Computed values

When Ca2LaGeP [P4mm] is calculated with SevenNet-0 (machine-learned potential) (remark: doubtful: it relaxed to a cell whose proportions differ from the given one's by over 8%; without LO-TO splitting), the highest zone-center phonon frequency is 258 cm-1.

We ran GGA-PBE on AlGaPSb [No. 156] and found that its formation energy is -0.28 eV/atom.

When PbZnS2 [R-3m] is calculated with RPBE (remark: doubtful: it includes the strain energy of another functional's geometry), the formation energy is -0.42 eV/atom.

Measurements on ZnS (F-43m) find a formation enthalpy of -206 kJ/mol (sphalerite, 298 K). When zinc-blende ZnS [F-43m] is calculated with WC, the formation energy is -0.91 eV/atom.